Within B3LYP-D4/C-PCM with 12 explicit outer waters, aqueous [Co(C7H4O3)(H2O)4] (octahedral, quartet, ligand bound by 1 carboxyl O and 1 phenolic O; ligand, in any protonation state: salicylate) is found to have a mean Co–OAr bond length of 2.039 Å, an average bond distance between Co and the carboxyl O of the ligand of 2.061 Å, an average Co–O distance to the coordinated water molecules of 2.165 Å, a number of solute–outer water hydrogen bonds with the solute as donor of 8 and a total number of HBs accepted from the outer solvating waters of 6. Within HSE06 on r2SCAN geometries, an In atom (bonded to 6 O; 3.94 Å from the defect) at an O vacancy with one H 2.5 Å away (charge -1; as H on metal; the missing O was bonded to 1 In and 2 Zn; the metals nearest to the vacant site are Zn at 1.2 Å, In at 1.9 Å, Zn at 2.8 Å, Ga at 3.1 Å and Ga at 3.4 Å) in low-density amorphous InGaZnO₄ (5.24 g/cm³) (remark: such values missed their lab check, which had only other elements; a learned potential made the glass; metals trap two of the electrons, and in HSE06 such forms are almost never as stable as charge +1) is found to have a ¹¹⁵In nuclear quadrupole coupling constant (C_Q) of -352 MHz. Within DD-PBE0 on HSE06 geometries, a substitutional Te dopant neighboring an O interstitial in diamond cubic Si (Fd-3m, No. 227) (charge +1, spin 1/2, about Cs symmetry, nucleus: Si with 4 Si at 2.35 to 2.36 Å, 5.75 Å from the atom with the most spin, mean of 2 alike, the higher in isotropic coupling's size of 2 such) (remark: probably depends on the cell's size) is found to have a spin-up minus spin-down electron count in the atom's Voronoi cell of 0.006 electrons. A Ga atom (bonded to 5 O; 2.82 Å from the defect) at interstitial H (charge -1; as a hydroxyl; nearest metals Ga at 2.5 Å, In at 2.6 Å, In at 2.7 Å, Ga at 2.8 Å and In at 3.5 Å) in amorphous In-Ga oxide (In:Ga = 2:1) was studied in HSE06 on r2SCAN geometries (remark: such values missed their lab check; a learned potential made the glass; it may ionize in a larger cell; metals trap two of the electrons, and in HSE06 such forms are almost never as stable as charge +1; the sign means little, as η is near 1), where its ⁷¹Ga quadrupole coupling constant (C_Q) equals 14.5 MHz. Within a mean-field microkinetic model on optB88-vdW//rev-vdW-DF2 (worse than guessing on published processes), thermal ALD of NiSi on Ni/Si-terminated NiSi(010) (axes b < a < c) from Ni(tmeda)Cl2, then SiCl4, then H2 (doses: 10 Pa for 2 s then 100 Pa for 10 s then 100 Pa for 10 s, with 5 s purges, tmeda: tetramethylethylenediamine) (remark: this model missed its lab check; growth from the precursor alone may be false; the model has no sink for the precursor's carbon, so any that stays limits growth; saturation is unsure, as dense layers rebuild the surface; self-limited growth, off the film's composition) is found to have a net growth per cycle (GPC) of Ni at 200 °C of 0.18 atoms/nm², a net growth per cycle (GPC) of Si at 200 °C of 0.00 atoms/nm², a net growth per cycle (GPC) of Ni at 300 °C of 0.50 atoms/nm², a net growth per cycle (GPC) of Si at 300 °C of 0.00 atoms/nm², a net growth per cycle (GPC) of Ni at 400 °C of 2.2 atoms/nm² and a net growth per cycle (GPC) of Si at 400 °C of 0.018 atoms/nm². A B interstitial in 4H-SiC (4H polytype, charge +3) was studied in PBEsol (partly with r2SCAN force constants) + T-matrix (remark: not checked against measurements; the defect's scattering is probably a little low; a charged defect's resonance can depend on the cell's size; from a small supercell, whose images affect the defect strongly), where its frequency of the lowest phonon-scattering resonance, sharp or broad, determined from scattering phase shifts equals 11 THz. Pca2₁ Hf₀.₅Zr₀.₅O₂ with 12.5% Ta on cation sites and 6.25% N on anion sites (stress-free, one quasi-random Hf14Zr14Ta4O60N4 cell) was studied in r2SCAN+rVV10, where its mean static relative permittivity at constant strain equals 24.4, its clamped static relative permittivity along a (long axis) equals 21.4, its ε_22^S (static) equals 25.7 and its polar-axis (c) static dielectric constant, strain-clamped equals 26.2. the reactant complex of the gas-phase abstraction Ru(EtCp)2 + F → Ru(cyclo[C(CH2CH2)CHCHCHCH])(EtCp) + HF (doublet) was studied in ωB97M-V//ωB97X-D3(BJ) (remark: not checked against measurements), where its relative enthalpy ΔH at 298 K (isolated reactants taken as zero) equals -164.8 kJ/mol. Within rev-vdW-DF2, TiI₄(ads) on Al₃Ti(110) (Al-term., 7.1 CH₃/nm² preadsorbed) (1.4 nm² cell) (remark: the layer has a lower arrangement that the search missed; the search may have missed a lower arrangement of the layer; the layer is metastable; a rough estimate, and no saddle; the path's top lies elsewhere) is found to have an E_barrier for adlayer penetration, from the gas phase of 1.15 eV. The reaction Fe(hfac)3* → Fe vacancy + Fe(hfac)3(g) at a top Fe atom (originally bonded to 5 F) on FeF₃(01-12) at its fivefold site (1.33 nm² cell) was studied in rev-vdW-DF2//r2SCAN+rVV10 (remark: not checked against measurements; a state may be metastable; another spin state is close in energy; crowded by its periodic images), where its energy to desorb the etch product equals 1.81 eV. water-induced Si–O bond rupture facilitated by aqueous H₃PO₄ in the organosilicate low-k model compound Si(CH₃)(OH)₂-OH (3 further explicit waters, etchant at 1 mol/L, associative path) was studied in PBE0-D3(BJ)/SMD//B3LYP-D4 (remark: this method missed its lab check), where its relative Gibbs energy of the pre-reactive complex (25 °C, separated reactants as zero) equals 11.9 kJ/mol, its Gibbs free energy of the intermediate (adduct) relative to the separated reactants at 25 °C equals 79.1 kJ/mol, its Gibbs energy change from the separated reactants to transition state 2 (Si–O bond scission accompanied by 2 hydrogen transfers) at 25 °C equals 78.9 kJ/mol and its ΔG(separated reactants → product complex) at 25 °C equals 12.2 kJ/mol. An O atom (bonded to 2 Ga and 1 Zn; 1.63 Å from the defect) at an O vacancy holding two H (charge +2; as one H on metal and a hydroxyl; the missing O was bonded to 3 Ga and 1 Zn; nearest metals Ga at 1.8 Å, Ga at 2.0 Å, Ga at 2.4 Å, Zn at 2.7 Å and Ga at 3.5 Å) in amorphous 1:4:1 indium-gallium-zinc oxide was studied in r²SCAN (remark: not checked against measurements; a learned potential made the glass; without the cell's charged background, about 0.2 eV higher per unit of positive charge; with the core hole its sign may differ), where its initial-state O 1s core-level binding energy shift relative to the O average in the defect-free film equals 0.09 eV and its defect-induced initial-state shift in the O 1s binding energy of the same atom equals 0.91 eV. Within HISS, Mg substituting for Ga, with H added, near the a-Al₂O₃/a-InGaZnO₄ interface (2.3 Å into the amorphous InGaZnO4 from interface 1) (remark: one site in one model; a metastable level in HSE06; includes a wider rearrangement of the stack; involves a charge at which the stack's own anions bond to each other; the same calculation in HSE06 missed its lab check) is found to have an ε(+2/+1) − E_VBM, a-InGaZnO₄ of 2.48 eV. Mn on Ga's site next to Sn on Ga's site in wurtzite GaN (P63mc) (net spin 4 μB at charge +1 and 5 μB at charge 0) was studied in DD-r2SCAN (remark: from an extrapolated curve; such barriers missed their lab check, and real ones can be far lower), where its height of the crossing point above the initial-state minimum in the configuration coordinate diagram, hole capture at q = 0 equals 0.25 eV. HfO₂:Mg (Pca2₁, 6.25% cation-site substitution, 3.12% of O sites vacant for charge balance) ((111) film at -2% biaxial strain, one quasi-random Hf30Mg2O62 cell) was studied in r2SCAN+rVV10 (remark: not checked against measurements), where its mean static relative permittivity at constant strain equals 20.1, its out-of-plane static relative permittivity of the film, strain-clamped equals 21.9, its ⟨ε_∞⟩ equals 4.60, its clamped static relative permittivity along a (long axis) equals 17.5, its ε_22^S (static) equals 20.3 and its polar-axis (c) static dielectric constant, strain-clamped equals 22.5. Within r2SCAN+rVV10//rev-vdW-DF2, MoH2Cp2 adsorbed on Si-terminated tetragonal MoSi2(112) precovered with 3.0 (Cp) per nm² (1.65 nm² cell) (remark: the same calculation in rev-vdW-DF2 missed its lab check on clean surfaces; the search may have missed a lower arrangement of the layer) is found to have an adsorption energy E_ads (negative = bound) of -1.09 eV. Within transition-state theory with Eckart tunneling on PBE0-D3(BJ)//ωB97X-D3(BJ), the gas-phase protolysis Rh(hfac)(CO)2 + CH3CH(CH3)OH → Rh(CH3CH(CH3)O)(CO)2 + Hhfac (Hhfac: hexafluoroacetylacetone (enol), hfac: hexafluoroacetylacetonate) (remark: the same calculation in ωB97M-V missed its lab check on rates; a lower saddle may exist) is found to have a log10 of the high-pressure-limit rate constant (cm³ molecule⁻¹ s⁻¹) at 100 °C of -34.5, a log10 of the high-pressure-limit rate constant (cm³ molecule⁻¹ s⁻¹) at 200 °C of -30.5, a log10 of the high-pressure-limit rate constant (cm³ molecule⁻¹ s⁻¹) at 300 °C of -27.9 and a log10 of the high-pressure-limit rate constant (cm³ molecule⁻¹ s⁻¹) at 400 °C of -26.0. Within LC-ωPBE-D3(BJ)/SMD//B3LYP-D4, wet-chemical Ge-Si bond oxidation in SiGe (GeH₂(OH)-SiH₃ cluster) by aqueous H₂O₂ containing HCl (3 further explicit waters, etchant at 1 mol/L, its parts already together, multistep oxidation) (remark: this method missed its lab check) is found to have a relative Gibbs energy of the pre-reactive complex (25 °C, separated reactants as zero) of 9.1 kJ/mol, a relative Gibbs free energy of Int1 (bond unbroken, 25 °C, separated reactants = 0) of 75.9 kJ/mol, a ΔG(INT2) vs. separated reactants (bond broken, site left vacant, 25 °C) of 76.7 kJ/mol, a Gibbs energy of the third transition state relative to the separated reactants (Ge-O forms, O-O breaks and H transfer, 25 °C) of 123.2 kJ/mol and a ΔG(separated reactants → product complex) at 25 °C of -441.1 kJ/mol. Within TASK, Al replacing Ga near the interface between pseudomorphic Al₀.₂₅Ga₀.₇₅N and the GaN(0001) substrate (4.2 Å into the GaN from interface 2, the N face, (000-1), of GaN against Al0.25Ga0.75N, at a site bonded to 4 N) (remark: one site in one model; shallow levels aren't counted) is found to have a defect charge q stable over the whole GaN bandgap of 0.00 e. Within ωB97M-V/SMD//B3LYP-D4 with no outer waters, [Pb(HSO₄)(H₂O)₅]⁺(aq) (roughly octahedral, singlet, ligand bound by 1 sulfuryl O, protonated at sulfuryl O; ligand, in any protonation state: sulfate) is found to have a WBO(Pb–O, ligand sulfuryl) of 0.23, a min. Pb–O(aqua) Wiberg bond order (WBO) of 0.12 and a max. WBI(Pb–OH2) of 0.24. An O atom (bonded to 2 Ga and 2 Zn; 2.73 Å from the defect) at an O vacancy (charge +2; the missing O was bonded to 3 Ga; nearest metals Ga at 2.7 Å, Ga at 2.7 Å, Ga at 3.3 Å, Zn at 3.3 Å and Ga at 3.3 Å) in amorphous Ga-Zn oxide (Ga:Zn = 2:1) was studied in r²SCAN (remark: such values missed their lab check; a learned potential made the glass), where its ¹⁷O quadrupole coupling constant (C_Q) equals -4.68 MHz and its asymmetry η_Q of the quadrupole coupling tensor equals 0.67. gaseous V(vinyl)4 (name: tetravinylvanadium) was studied in ωB97M-V without VV10//ωB97X-D3(BJ) (remark: not checked against measurements), where its mean electronic polarisability at zero frequency equals 22.1 Å^3. A C-on-O substitution neighboring a La-on-Zr substitution in ordered Hf₀.₅Zr₀.₅O₂ (Pc, No. 7) (polar orthorhombic phase, Hf and Zr in alternate (001) planes, charge 0, spin 1/2, on the O site with 1 Hf and 2 Zr at a mean 2.11 Å, about C1 symmetry, nucleus: C with 1 O at 1.44 Å, 1 Hf at 2.16 Å, 2 Zr at 2.18 to 2.88 Å and 1 La at 2.53 Å, part of the defect and with the most spin) was studied in DD-PBE0 on HSE06 geometries, where its ¹³C Fermi contact term a equals 60.4 MHz, its b(¹³C) (where A∥ = a + 2b) equals 61.7 MHz and its spin-up minus spin-down electron count in the atom's Voronoi cell equals 0.678 electrons. subsurface interstitial B under the Si-terminated C49-TiSi2(021) surface (axes a < c < b, 1.2 B atoms/nm², most stable site 2.37 to 4.73 Å deep) was studied in rev-vdW-DF2 (remark: the real surface would probably be partly covered by its own adatoms; a host atom moved far off its site), where its z(B) − z(top atoms of clean surface) equals -3.40 Å, its nearest B–Si separation equals 1.98 Å and its B Bader charge equals -1.73 e.